{"compound": "Os2KO5F", "space_group": "I41md", "method": "r2SCAN+rVV10", "maximum altermagnetic spin splitting [eV]": 0.41, "mean altermagnetic spin-splitting energy ⟨ΔE⟩ [eV]": 0.089, "energy of the lowest non-altermagnetic order relative to the lowest altermagnetic order [meV per magnetic atom]": 92.2}
{"compound": "FeF3", "space_group": "P6322", "method": "r2SCAN+U", "maximum altermagnetic spin splitting [eV]": 0.29, "mean altermagnetic spin-splitting energy ⟨ΔE⟩ [eV]": 0.034, "energy of the lowest non-altermagnetic order relative to the lowest altermagnetic order [meV per magnetic atom]": 37.2}
{"compound": "VFeCuO5", "space_group": "C2/c", "method": "r2SCAN+U", "maximum altermagnetic spin splitting [eV]": 0.38, "mean altermagnetic spin-splitting energy ⟨ΔE⟩ [eV]": 0.072, "energy of the lowest non-altermagnetic order relative to the lowest altermagnetic order [meV per magnetic atom]": 15.2}
{"compound": "VHgO3", "space_group": "Pnma", "method": "r2SCAN+U", "maximum altermagnetic spin splitting [eV]": 0.10, "mean altermagnetic spin-splitting energy ⟨ΔE⟩ [eV]": 0.022, "energy of the lowest non-altermagnetic order relative to the lowest altermagnetic order [meV per magnetic atom]": 3.9}
{"compound": "KFe2F6", "space_group": "Imma", "method": "r2SCAN+U", "maximum altermagnetic spin splitting [eV]": 0.06, "mean altermagnetic spin-splitting energy ⟨ΔE⟩ [eV]": 0.018, "energy of the lowest non-altermagnetic order relative to the lowest altermagnetic order [meV per magnetic atom]": 0.3}
{"compound": "MnCuTlO2", "space_group": "Ima2", "method": "r2SCAN", "maximum altermagnetic spin splitting [eV]": 0.31, "mean altermagnetic spin-splitting energy ⟨ΔE⟩ [eV]": 0.052, "energy of the lowest non-altermagnetic order relative to the lowest altermagnetic order [meV per magnetic atom]": 27.0}
{"compound": "Co2Ge3Se8", "space_group": "I-4", "method": "r2SCAN", "maximum altermagnetic spin splitting [eV]": 0.57, "mean altermagnetic spin-splitting energy ⟨ΔE⟩ [eV]": 0.097, "energy of the lowest non-altermagnetic order relative to the lowest altermagnetic order [meV per magnetic atom]": 0.5}
{"compound": "Ni2MgO4", "space_group": "Imma", "method": "r2SCAN", "maximum altermagnetic spin splitting [eV]": 0.28, "mean altermagnetic spin-splitting energy ⟨ΔE⟩ [eV]": 0.063, "energy of the lowest non-altermagnetic order relative to the lowest altermagnetic order [meV per magnetic atom]": 44.4}
{"compound": "CrNi2O5", "space_group": "I41/amd", "method": "r2SCAN+U", "maximum altermagnetic spin splitting [eV]": 0.30, "mean altermagnetic spin-splitting energy ⟨ΔE⟩ [eV]": 0.067, "energy of the lowest non-altermagnetic order relative to the lowest altermagnetic order [meV per magnetic atom]": 32.3}
{"compound": "RuGaO4", "space_group": "I41md", "method": "r2SCAN", "maximum altermagnetic spin splitting [eV]": 0.68, "mean altermagnetic spin-splitting energy ⟨ΔE⟩ [eV]": 0.146}
{"compound": "FeCl2F", "space_group": "Fddd", "method": "r2SCAN+U", "maximum altermagnetic spin splitting [eV]": 0.19, "mean altermagnetic spin-splitting energy ⟨ΔE⟩ [eV]": 0.028, "energy of the lowest non-altermagnetic order relative to the lowest altermagnetic order [meV per magnetic atom]": 4.1}
{"compound": "Mn5H2F8", "space_group": "I41md", "method": "r2SCAN+U", "maximum altermagnetic spin splitting [eV]": 0.57, "mean altermagnetic spin-splitting energy ⟨ΔE⟩ [eV]": 0.134, "energy of the lowest non-altermagnetic order relative to the lowest altermagnetic order [meV per magnetic atom]": 4.5}